Formula; Case; Method; Remark; Result
otherwise H-passivated Si(001)-(2×1) surface; band of the Sn-Si stretch of SiH2 bonded to Cl and Sn (one mode per cell) at the reacting site after the step SiH2Cl2(g) → SiH2Cl* + Cl* (at the two atoms of one dimer (bare Si and bare Sn)), lateral cell size 2.4 nm²; r2SCAN+rVV10; the product may have lower forms; "ω_harm 301 cm⁻¹; harmonic freq. (deuterated, H → D) 289 cm⁻¹"
amorphous SiO2 surface with 4.1 OH groups per nm²; band of the O-H stretch of weakly hydrogen-bonded OH bonded to Si (one mode per cell) at the reacting site after the step O-H* + Si(nPr)Cl3 → O-Si(nPr)Cl2* + HCl, lateral cell size 1.5 nm²; DFT (PBEsol); "such values missed their lab check in r2SCAN+rVV10; one small patch, and a learned potential made the glass; the product may have lower forms"; ω_harm 3435 cm⁻¹